Simulation summary

At the PET-OMAD-S (machine-learned potential) level, 2H-SiC (initial structure: wurtzite) shows a Debye temperature derived from elastic moduli of 1143 K. Experiment gives SiC (3C, F-43m) a Debye temperature of 1200 K (quoted as acoustic-phonon Debye temperature, approximate). According to hybrid DFT (HSE06), Ca₂CdMgO₄ (R3m) (remark: doubtful: it includes the strain energy of another functional's geometry) has a ΔEf of -2.26 eV atom⁻¹. According to DFT (LDA), RhInO4 (P21/c) has a DOS near EF (about ±0.4 eV) of 0.657 states/eV per atom. According to DFT (r2SCAN), Fe3CoNi2Zn2N2 (Fmmm) has a cell volume per atom of 10.7 A^3/atom. According to hybrid DFT (HSE06), Na₃TeF (Pm3̄m) has a theoretical electronic band gap of 3.19 eV. According to DFT (LDA), Ag2HgSnS3Te (Cm) (remark: doubtful: it includes the strain energy of another functional's geometry) has a ΔEf of -0.21 eV atom⁻¹. At the hybrid DFT (HSE06) level, PdV (Pmma) (uniaxial strain ∥ [100]: +1.5%) shows a lowest q = 0 optical phonon frequency ν_opt (minus sign if imaginary) of -203.4 cm^-1. At the r2SCAN-L level, InAl2N3 (P3m1) (-2% uniaxial strain along [0001]) shows an E_strain of 5.546 meV/atom and a uniaxial stress (tension positive) of -7.128 GPa. According to EAM (force field), Cu₅Au₃ (Cmmm) (remark: without LO-TO splitting) has a top zone-centre optical mode of 208 cm^-1. At the PET-OMAD-S (machine-learned potential) level, AlIn₄AuTe₈ (P4̄2m) shows a K0 of 26 GPa. According to DFT (PBEsol), Au₂Ca₂AsP (C2/m) has a shear sound speed (polycrystalline) of 2.213 km s⁻¹ and a Debye temperature derived from elastic moduli of 266.1 K. At the hybrid DFT (HSE06) level, BeRbCl₃ (Cmc2₁) (under uniaxial strain of +2.4% in the [001] direction, other dimensions fixed) shows a theoretical min. direct gap of 6.737 eV.